At the DFT (r2SCAN) level, a N_{O} center (site 8 of 9) in La4Y2O9 (space group P1, no. 1) (1 of 18 replaced) shows a net magnetic moment of the simulation cell (spin only) of 1 μB and a maximum spin magnetic moment on a single atom of 0.716 μB.

At the DFT (r2SCAN) level, a Ni_{Si} center in β-ZrSi (space group Cmcm, no. 63) (1 of 12 replaced) shows a unit-cell edge length a of 3.786 angstrom, a cell length b of 9.950 angstrom, a unit-cell parameter c of 3.744 angstrom, a ⟨d⟩ from the doped site to its 9 NNs of 2.677 angstrom and a volume change per atom of 0.078 %.

At the DFT (LDA) level, a neutral Sc vacancy (next to 5 Ga and 2 Ge) in Sc4Ga3Ge (space group Pmm2) (32-atom cell) shows a density of states within about 0.4 eV of the Fermi energy of 0.751 states/eV per atom.

According to DD-RSH-CAM, a H_{O} center (site 1 of 3) in triclinic double perovskite Sr2MgMoO6 (1 of 24 replaced) (remark: doubtful) has a net magnetic moment of the simulation cell (spin only) of 1 μB.

According to DFT (r2SCAN), a Mn_{Cu} center in Ni2CuAl3 (space group P4/mmm, no. 123) (1 of 4 replaced) (remark: doubtful) has a net magnetic moment of the simulation cell (spin only) of 3.294 μB.

At the vdW-DF3-opt2 level, CaPt2Ga2 (space group P4/nmm) (remark: doubtful: it includes the strain energy of another functional's geometry) shows a formation energy per atom of -0.86 eV per atom.

According to DFT (PBEsol), Pt2NiCu5 (space group P-4m2) has a density of states within about 0.4 eV of the Fermi energy of 0.765 states/eV per atom, a shear modulus (VRH average) of 71.86 GPa, a Young's modulus E in the Hill approximation of 193.2 GPa, a second-order elastic constant C11 of 259.7 GPa, a second-order elastic constant C12 of 179.4 GPa and a second-order elastic constant C13 of 180.1 GPa.

According to DFT (PBEsol), Co7Al (space group Fm-3m, no. 225) has a density of states within about 0.4 eV of the Fermi energy of 1.369 states/eV per atom, a spin polarization near the Fermi level of -47.97 % and a maximum spin magnetic moment on a single atom of 1.427 μB.